Formula	Symmetry	System	Theory	Remark	Result
amorphous In-Ga-Zn-O (In:Ga:Zn = 2:1:2)	-	In atom (bonded to 5 O; 3.87 Å from the defect) at an O vacancy holding one H (charge -1; as H on metal; the missing O was bonded to 1 Ga and 3 Zn; nearest metals Zn at 1.7 Å, Ga at 2.1 Å, Zn at 2.5 Å, Zn at 2.8 Å and In at 2.8 Å)	HSE06 on r²SCAN geometries	such values missed their lab check, which had only other elements; a learned potential made the glass; it may ionize in a larger cell; metals trap two of the electrons, and in HSE06 such forms are almost never as stable as charge +1	¹¹⁵In quadrupolar coupling constant C_Q -136 MHz
reaction Ru(EtCp)(dmpd)* → Ru(dmpd)* + (EtCp)* on Ru(0001) precovered with 7.5 NH per nm²	-	1.59 nm² cell, dmpd: 2,4-dimethylpentadienyl	r²SCAN+rVV10//rev-vdW-DF2	the same calculation in rev-vdW-DF2 missed its lab check on clean surfaces' barriers; the layer has a lower arrangement that the search missed; DFT didn't follow the whole path	forward activation barrier from the adsorbed reactant 1.84 eV; transition-state level on the energy profile, with the gas-phase reactant as zero 0.72 eV
clean anatase-TiO2(101) slab	-	O atom (bonded to 2 H, and to Ti of the surface; donating 2 H bonds to O) of intact adsorbed H2O, coverage 0.86 per nm²	HSE06 ΔSCF on r²SCAN+rVV10 geometries	-	O 1s core ionization energy (relative to the vacuum level of the surface with no adsorbate, calibrated using one experimental peak) 539.45 eV; XPS chemical shift of O 1s from the substrate component 3.81 eV
β-gallium sesquioxide	C2/m	tin atom occupying a gallium lattice site paired with a lithium atom occupying a gallium lattice site, charge -1, on the Ga site with 6 O at 1.94 to 2.07 Å, atom: O with 1 Ga at 1.80 Å, 1 Sn at 1.97 Å and 1 Li at 2.07 Å, 2.0 Å from the defect	DFT (r2SCAN)	-	O Bader charge q (ground state) -1.29 e; Δq_Bader(O) relative to the pristine bulk 0.01 e
O segregated at the Σ5 (310)[001] symmetric tilt grain boundary in fcc Ir	-	one solute atom per 0.94 nm²	RPBE	only its sign in r2SCAN was checked against measurements	effect of solute on work of separation, per solute atom, Rice-Wang (positive = cohesion-enhancing, negative = embrittling), without solute rearrangement to other surface sites -2.89 eV
cubic osmium monosilicide (OsSi)	Pm-3m	freestanding 0.57-nm-diameter nanowire oriented along the [100] direction, 6 atoms per repeat, as Os3Si3	RPBE on rescaled r²SCAN geometries	not checked against measurements	per-atom excess energy E_exc vs. bulk (0 K) 1.315 eV per atom; excess energy per unit nominal surface area at 0 K 2.33 J m⁻²
second transition state in the aqueous cleavage of the Si-O bond of Si(NH2)2(OH)-OSiH3 (a cluster model of silicon oxynitride) by OH⁻ with N(CH3)4⁺	-	3 further explicit waters, etchant at 1 mol/L, its parts already together, associative path; at this point: Si-O breaks	ωB97M-V/SMD//B3LYP-D4	-	Wiberg index of the scissile Si–O bond to the leaving group 0.19; IAO net charge q(Si) of the central atom 1.82 e; net atomic charge of the leaving O from IAO population analysis -1.08 e
α-cristobalite SiO2(101) with 4.9 single silanols per nm²	-	band of the Si-O stretch of OH bonded to Si (mixed with the motion of the slab's own bonds; bend of OH bonded to Si; the higher in wavenumber of 2 such; 4 modes per cell) at the reacting site after the step O-H* + MoCl5 → O-MoCl4* + HCl, 1.6 nm² cell	DFT (PBEsol)	the product may have lower forms	mean length of the bonds involved in the stretch 1.628 Å
HfO2	Pca21	Ti on Hf's site next to a vacancy of O, charge +1, spin 1/2, on the O site with 4 Hf at a mean 2.18 Å, about C1 symmetry, nucleus: O with 2 Hf at 2.03 to 2.09 Å and 1 Ti at 2.04 Å, 2.04 Å from the atom with the most spin	r²SCAN on HSE06 geometries	the electron may be partly the host's own; in a test radical the isotropic part was over 25% off the all-electron value	¹⁷O A_iso -0.38 MHz; uniaxial hyperfine constant b of the oxygen-17 nucleus (A∥ = a + 2b) -2.19 MHz
β-trisilicon tetranitride	-	antisite silicon on the nitrogen sublattice paired with a magnesium atom occupying a silicon lattice site, charge +1, on the N site with 3 Si at 1.73 Å	DFT (r2SCAN)	such values missed their lab check	initial-state contribution to the N 1s XPS binding-energy shift from the pristine crystal, averaged over 2 atoms 4.1 Å from the defect centre 0.69 eV; initial-state chemical shift of the nitrogen 1s binding energy for one atom 4.3 Å from the centre of the defect, referenced to the perfect lattice 0.53 eV
an extra Sb atom in amorphous NbN	-	relaxed from the largest voids, mean over sites	RPBE on r²SCAN geometries	not checked against measurements; a learned potential made the glass; an estimate, as the glass settled further at some sites; the glass settled further at some sites	dissolution energy relative to bulk Sb 1.81 eV
fluorinated rutile SnO2(110), with 4.7 terminal F and 4.7 bridging F per nm²	-	etch step *SnF2 + HCl(g) → *SnF2-Cl + H (on 1 O) (HCl splitting its H-Cl bond), at a site with one Sn that starts bonded to O at 2.02, O at 2.02, O at 2.03, O at 2.03, F at 2.08 and F at 2.08 Å, 1.29 nm² cell	r²SCAN+rVV10	not checked against measurements; may be too low, as electrons may enter the slab's coarsely sampled conduction band; sensitive to the slab's thickness	E(TS) − E(adsorbed reactants) 1.32 eV; overall forward barrier (maximum energy rise between any two states in reaction order) 1.32 eV
zinc-blende ZnS	F-43m	P on S's site, net spin 0 μB at charge +3 and 1 μB at charge +2	DFT (r2SCAN)	it has rearranged away from the named sites; one charge is never the lowest (negative U); one charge would lose its carrier to a band; this method missed its lab check	E(3+/2+) - E_VBM -0.53 eV; E_CBM - E(3+/2+) 3.24 eV
AlN(0001) with 3/4 ML of F (1 ML = one per top-layer Al atom)	-	surface F atom (bonded to Al; 0.1 Å below the adsorbate-free surface's top heavy atom; one of 6 alike) beside intact adsorbed SiMe3(NMe2), coverage 1.00 per nm²	r²SCAN+rVV10	the slab has an unscreened polarization field; a bond of the surface opens	bond length d(F-Al) 1.66 Å
hydroxylated wurtzite ZnO(10-10) bearing terminal OH, bridging OH and H2O at 3.0, 3.0 and 3.0 per nm² respectively	-	surface Zn atom (bonded to 4 O, and to O of the adsorbate; 1.4 Å below the adsorbate-free surface's top heavy atom) beside reacted acetic acid (split into C2H3O2 (on Zn) and H (on O)), coverage 0.75 per nm²	PBEsol ΔSCF on r²SCAN+rVV10 geometries	its calibration, in a metal, may not carry over; other products may be lower	Zn 2p3/2 core ionization energy (relative to the vacuum level of the surface with no adsorbate, calibrated using one experimental peak) 1025.94 eV
hydroxylated α-phase Al2O3(0001) at 15.3 bridging OH per nm²	-	reaction O-AlMeCl* + H2O2 → O-AlCl(OMe)* + H2O (oxidant's insertion; following O-H* + AlMe2Cl → O-AlMeCl* + CH4; the grafted Al is bonded to one O and two OH of the surface), 1.37 nm² cell	HSE06-D3(BJ)//r²SCAN+rVV10	a structure isn't fully relaxed	calculated energy gap of the thin slab including surface states at the reaction's saddle point 3.41 eV